DFT results

Task: estimate the DFT-PBEsol result for substitutional Zn on the Ga site (Zn_Ga) (7-fold site) in Ga7Cu2Y3 (C2/m) (site fraction 1/21).
Answer: electronic density of states near the Fermi level (within about 0.4 eV) 0.353 states/eV per atom

Q: What does rVV10 give for neutral Pd on the S site (Pd_S) in V2PdS2Se4 (C2/m) (27 atoms per supercell)?
A: The average outward breathing displacement of the defect's nearest neighbours is 0.045 Å and the largest atomic shift in the host crystal is 0.370 Å.

Task: estimate the DFT-r2SCAN result for substitutional Ti on the vanadium site (Ti_V) (site 5 of 5) in V5O12 (P1) (10% Ti substitution).
Answer: cell parameter a 4.862 Å, length of lattice vector b 5.239 Å, lattice constant c 7.437 Å, average of the 2 shortest interatomic distances from the doping site 1.798 Å and relative change in volume per atom 1.024 %

Q: What does DFT-PBEsol give for the PdPt4Fe5 (101) surface (P4/mmm) (t_film = 10.6 Å)?
A: The magnetic moment per atom is 1.7 μB/atom.

Task: estimate the DFT (LDA) result for the alpha-Cu4Ti (100) surface (t_film = 11.6 Å).
Answer: vacuum work function 4.8 eV

Task: estimate the optPBE-vdW result for a sheet of TiSn2TaS8 (P2/m) (3 layers) (remark: doubtful: the cells may differ in a second way, such as a distortion that only some of them made, so their differences needn't come from the stated change).
Answer: cleavage energy E_cl 0.3 J m-2

Q: What does r²SCANh give for substitutional S on the Br site (S_Br) (site 2 of 3) in FeCuBr3I (P1) (site fraction 1/12)?
A: The computed energy of the lowest unoccupied state relative to the highest occupied state is 0.875 eV, the net μ_spin per cell is 1 Bohr magnetons and the largest local spin magnetic moment μ_spin is 3.888 Bohr magnetons.

Task: estimate the DFT-HSE06 result for the neutral S vacancy (V_S) (site 2 of 3) in a sheet of PtHf2S3Se3 (27-site supercell, all Δμ = 0 relative to the elemental phases).
Answer: formation energy E_f 1.9 eV

Q: What does DFT-PBEsol give for GaFeMnV (F-43m)?
A: The cell parameter a is 5.685 Å.

Task: estimate the DFT-HSE06 result for the neutral In vacancy (V_In) (site 2 of 2) in In4TlI5 (Immm) (30-site supercell, all Δμ = 0 relative to the elemental phases) (remark: doubtful: it includes the strain energy of another functional's geometry).
Answer: formation energy E_f 0.9 eV

Task: estimate the DFT-PBEsol result for neutral interstitial Na (Na_i) in GdNaS2 (R-3m) (28 atoms per supercell).
Answer: largest atomic shift in the host crystal 0.413 Å

Task: estimate the DFT-r2SCAN result for substitutional Y on the Hf site (Y_Hf) (3-fold site) in BiHf4AsP2 (P-6m2) (site fraction 1/16).
Answer: electronic density of states near the Fermi level (within about 0.4 eV) 0.320 states/eV per atom

Q: What does DFT-HSE06 give for the NiCo3Rh2 (11-20) surface (P3m1) (t_film = 5.1 Å)?
A: The electronic density of states near the Fermi level (within about 0.2 eV) is 0.317 states/eV per atom, the DOS spin polarization near E_F is -6.55 % and the largest local spin magnetic moment μ_spin is 2.245 Bohr magnetons.

Task: estimate the AM05 result for the RhYSb (110) surface (F-43m) (t_film = 6.9 Å) (remark: doubtful: it includes the strain energy of another functional's geometry).
Answer: surface formation energy 1.2 J m-2

Task: estimate the DFT-r2SCAN result for Sr4RuFe3O12 (P4/mmm).
Answer: cell parameter a 5.488 Å and lattice constant c 7.753 Å

Task: estimate the DFT-HSE06 result for S substituting for Te (site 1 of 2) in CsLaTe2 (R3m) (1 in 14).
Answer: computed largest spacing between adjacent energy levels near the Fermi level 2.516 eV and computed energy of the lowest unoccupied state relative to the highest occupied state 2.516 eV